the gas-phase ion-pair formation e⁻ + Cu(PMe3) → Cu⁻ + PMe3⁺ + e⁻; ωB97M-V//ωB97X-D3(BJ) (remark: not checked against measurements); thermochemical threshold energy at 0 K 7.48 eV